{"compound": "NiWP2(10-14) slab", "space_group": "#194", "system": "slab: large", "method": "the study of adsorption in BEEF-vdW (on RPBE's structures)", "Bayesian error estimate σ for the adsorption energy of carbon (BEEF-vdW) [eV]": 0.17, "Bayesian error estimate σ for the adsorption energy of oxygen (BEEF-vdW) [eV]": 0.11, "BEEF-vdW ensemble standard deviation of E_ads(C) − E_ads(O) [eV]": 0.20}
{"compound": "RhNi2P(112) slab", "space_group": "#63", "method": "the study of adsorption in BEEF-vdW (on RPBE's structures)", "Bayesian error estimate σ for the adsorption energy of carbon (BEEF-vdW) [eV]": 0.32, "standard deviation σ_BEEF of the binding energy of adsorbed CH3 [eV]": 0.17, "BEEF-vdW ensemble uncertainty in the adsorption energy difference between C and CH3 [eV]": 0.27}
{"compound": "In13Cd2Ag3Ni6(0001) slab", "space_group": "#164", "method": "the study of adsorption in BEEF-vdW (on RPBE's structures)", "Bayesian error estimate σ for the adsorption energy of carbon (BEEF-vdW) [eV]": 0.27, "standard deviation σ_BEEF of the binding energy of adsorbed CH3 [eV]": 0.13, "BEEF-vdW ensemble uncertainty in the adsorption energy difference between C and CH3 [eV]": 0.27}
{"compound": "PdNi2Ti(111) slab", "space_group": "#123", "system": "slab: large", "method": "the study of adsorption in BEEF-vdW (on RPBE's structures)", "Bayesian error estimate σ for the adsorption energy of carbon (BEEF-vdW) [eV]": 0.39, "Bayesian error estimate σ for the adsorption energy of oxygen (BEEF-vdW) [eV]": 0.17, "BEEF-vdW ensemble standard deviation of E_ads(C) − E_ads(O) [eV]": 0.43}